DFT results

LuCuFeO4 (space group Cm) by r2SCAN+U => theoretical band gap 0.86 eV
Al₅Ni₂Y₁₂ (space group Immm), nonmagnetic calculation by r2SCAN => calculated density 4.34 g/cc, E_coh 4.30 eV atom⁻¹, total DOS at the Fermi energy 1.102 per eV per atom
Sm(OH)S·H2O (space group Pm) by vdW-DF-cx => volume 11.2 Å³/atom
GaBeZr (space group P6₃/mmc) by r2SCAN => rigidity modulus 96.9 GPa, Young's modulus 232 GPa
SrLuAgTe3 (space group Cmcm) by r2SCAN => theoretical band gap 1.17 eV
VCsN₂ (space group Cmce) by r2SCAN => rigidity modulus 14 GPa, Young's modulus 36 GPa
TaNiSr₂O₆ (space group R3̄) by r2SCAN+U => largest site-resolved magnetic moment 1.66 Bohr magnetons, saturation magnetic polarisation J_s 0.10 T, min(E_non-FM) − E_FM 9 meV per magnetic atom
AlMgY (space group P6̄2m) by r2SCAN => bulk modulus B 60 GPa